DFT results

LAK on r²SCAN geometries predicts that an O atom (bonded to 2 In and 1 Ga; 3.87 Å from the defect) at an O vacancy holding one H (charge -1; as H on metal; the missing O was bonded to 2 In, 1 Ga and 1 Zn; nearest metals In at 1.9 Å, Ga at 1.9 Å, Zn at 2.0 Å, In at 2.7 Å and Ga at 3.6 Å) in a-InGaZnO₄ model prepared by cooling at 270 K/ps (remark: such values missed their lab check; a learned potential made the glass; it may ionize in a larger cell; metals trap two of the electrons, and in HSE06 such forms are almost never as stable as charge +1) has a quadrupole coupling C_Q of ¹⁷O of 3.77 MHz.